Computed values

HSE06 (partly with r2SCAN force constants) + T-matrix and Boltzmann transport gives Zr_Ga in wurtzite gallium mononitride (charge state +1, free-carrier scattering neglected, defect concentration 1 × 10²⁰ cm⁻³, directionally averaged) (remark: the same calculation in r2SCAN missed its lab check on dopants that give free carriers; the defect's scattering is probably a little low; from a small supercell, whose images affect the defect strongly) a lattice thermal conductivity reduction at room temperature of 36 % and a 1/κ_defective − 1/κ_pristine at room temperature of 2.3 m K/kW.

HSE06 (partly with r2SCAN force constants) + T-matrix and Boltzmann transport predicts that Nb_C in diamond (carbon) (charge state -1, 2 unpaired electrons, free-carrier scattering neglected, defect concentration 1 × 10²⁰ cm⁻³) (remark: the same calculation in r2SCAN missed its lab check on dopants that give free carriers; leaves out scattering by the defect's spin or reorientation; from a small supercell, whose images affect the defect strongly) has a lattice thermal conductivity reduction at room temperature of 81 % and a 1/κ_defective − 1/κ_pristine at room temperature of 1.6 m K/kW.

PBEsol (partly with r2SCAN force constants) + T-matrix and Boltzmann transport predicts that Li_In in rhombohedral IGZO (ZnInGaO₄) (No. 160) (orientationally averaged, ordered configuration, 1×10²⁰ cm⁻³ defects in the -2 charge state, without scattering by free carriers) (remark: the same calculation in r2SCAN missed its lab check on dopants that give free carriers; the defect's scattering is probably a little low; the real, disordered material conducts heat much less well; probably a little high, from the phonon mesh; rough, as an atom is too loosely held to be harmonic) has a lattice thermal conductivity reduction at room temperature of 21 % and a 1/κ_defective − 1/κ_pristine at room temperature of 11 m K/kW.

HSE06 (partly with r2SCAN force constants) + T-matrix and Boltzmann transport gives Zn on C's site in 3C-SiC (F-43m) (charge +4, Zn relaxed off the site, like an interstitial beside a vacancy, no free-carrier scattering, 1e20 defects/cm³) (remark: the same calculation in r2SCAN missed its lab check on dopants that give free carriers; the defect's scattering is probably a little low; may not be converged in the phonon mesh; from a small supercell, whose images affect the defect strongly) a lattice thermal conductivity reduction at room temperature of 68 % and a 1/κ_defective − 1/κ_pristine at room temperature of 4.0 m K/kW.

PBEsol (partly with r2SCAN force constants) + T-matrix and Boltzmann transport gives B on In's site in zinc-blende InAs (F-43m) (neutral, 1e20 defects/cm³) (remark: the same calculation in r2SCAN missed its lab check; the host's gap nearly or wholly closes in this functional) a lattice thermal conductivity reduction at room temperature of 36 % and a 1/κ_defective − 1/κ_pristine at room temperature of 28 m K/kW.

PBEsol (partly with r2SCAN force constants) + T-matrix and Boltzmann transport predicts that Ta_Ga in corundum-type gallium sesquioxide (charge state +2, free-carrier scattering neglected, defect concentration 1 × 10²⁰ cm⁻³, directionally averaged) (remark: the same calculation in r2SCAN missed its lab check on dopants that give free carriers; the defect's scattering is probably a little low) has a lattice thermal conductivity reduction at room temperature of 20 % and a 1/κ_defective − 1/κ_pristine at room temperature of 16 m K/kW.

HSE06 (partly with r2SCAN force constants) + T-matrix and Boltzmann transport gives In_Ge in zinc-blende GeSi (No. 216) (ordered model, q = -1, n_def = 1×10²⁰ cm⁻³, without phonon-carrier scattering) (remark: the same calculation in r2SCAN missed its lab check on dopants that give free carriers; the real, disordered material conducts heat much less well) a lattice thermal conductivity reduction at room temperature of 52 % and a 1/κ_defective − 1/κ_pristine at room temperature of 8.2 m K/kW.

HSE06 (partly with r2SCAN force constants) + T-matrix and Boltzmann transport gives indium vacancies in bixbyite diindium trioxide (In(S₆) site, q = -3, without phonon-carrier scattering, n_def = 1e20 cm⁻³) (remark: the same calculation in r2SCAN missed its lab check on dopants that give free carriers; the defect's scattering is probably a little low; a lower structure may have been missed; this charge state may not be the stable one) a lattice thermal conductivity reduction at room temperature of 29 % and a 1/κ_defective − 1/κ_pristine at room temperature of 31 m K/kW.

r2SCAN + T-matrix and Boltzmann transport predicts that Mgᵢ in c-elemental silicon (1×10²⁰ cm⁻³ of defects in the +2 charge state, neglecting phonon-carrier scattering) (remark: this method missed its lab check on dopants that give free carriers) has a lattice thermal conductivity reduction at room temperature of 30 % and a 1/κ_defective − 1/κ_pristine at room temperature of 2.6 m K/kW.

r2SCAN + T-matrix and Boltzmann transport predicts that P_Al in wurtzite aluminium nitride (charge state -2, off-center P, free-carrier scattering neglected, defect concentration 1×10²⁰ cm⁻³, directionally averaged) (remark: this method missed its lab check on dopants that give free carriers; the defect's scattering is probably a little low) has a lattice thermal conductivity reduction at room temperature of 72 % and a 1/κ_defective − 1/κ_pristine at room temperature of 7.4 m K/kW.

r2SCAN + T-matrix and Boltzmann transport gives H_N in cubic boron nitride (BN) (No. 216) (1×10²⁰ cm⁻³ of defects in the +2 charge state, neglecting phonon-carrier scattering) (remark: this method missed its lab check on dopants that give free carriers; the defect's scattering is probably a little low) a lattice thermal conductivity reduction at room temperature of 57 % and a 1/κ_defective − 1/κ_pristine at room temperature of 1.6 m K/kW.

HSE06 (partly with r2SCAN force constants) + T-matrix and Boltzmann transport gives C_Al in sapphire (aluminum(III) oxide) (1×10²⁰ cm⁻³ neutral defects, each with 1 unpaired electron and carbon relaxed off-center, averaged over crystal directions) (remark: the same calculation in r2SCAN missed its lab check; leaves out scattering by the defect's spin or reorientation) a lattice thermal conductivity reduction at room temperature of 16 % and a 1/κ_defective − 1/κ_pristine at room temperature of 5.2 m K/kW.

HSE06 (partly with r2SCAN force constants) + T-matrix and Boltzmann transport predicts that W_B in c-boron monoarsenide (defect charge -1, off-center W resembling an interstitial next to a vacancy, scattering by free carriers excluded, 1e20 defects per cm³) (remark: the same calculation in r2SCAN missed its lab check on dopants that give free carriers; rough, as its electronic state depends on the k-points; rough, as it relaxed to another structure than r2SCAN's; that move may be an artifact of one k-point) has a lattice thermal conductivity reduction at room temperature of 96 % and a 1/κ_defective − 1/κ_pristine at room temperature of 13 m K/kW.

r2SCAN + T-matrix and Boltzmann transport predicts that Au_Ge in diamond-cubic germanium (No. 227) (1×10²⁰ cm⁻³ of defects in the -1 charge state, neglecting phonon-carrier scattering) (remark: this method missed its lab check on dopants that give free carriers; rough, as its electronic state depends on the k-points; sensitive to a small gap between the defect's levels) has a lattice thermal conductivity reduction at room temperature of 65 % and a 1/κ_defective − 1/κ_pristine at room temperature of 31 m K/kW.

r2SCAN + T-matrix and Boltzmann transport gives Nb_Zn in wurtzite zinc monoxide (No. 186) (charge state +3, free-carrier scattering neglected, defect concentration 1 × 10²⁰ cm⁻³, directionally averaged) (remark: this method missed its lab check on dopants that give free carriers; the defect's scattering is probably a little low; the change in the bonds probably reaches beyond the atoms calculated) a lattice thermal conductivity reduction at room temperature of 52 % and a 1/κ_defective − 1/κ_pristine at room temperature of 22 m K/kW.

HSE06 (partly with r2SCAN force constants) + T-matrix and Boltzmann transport predicts that P on O's site in MgO (Fm-3m) (neutral, 1 unpaired electron, 1e20 defects/cm³) (remark: the same calculation in r2SCAN missed its lab check; leaves out scattering by the defect's spin or reorientation; the change in the bonds probably reaches beyond the atoms calculated) has a lattice thermal conductivity reduction at room temperature of 37 % and a 1/κ_defective − 1/κ_pristine at room temperature of 11 m K/kW.